- Nb₁₀O₂₃I₄ in Cmm2: r2SCAN+rVV10 theoretical least direct gap 1.20 eV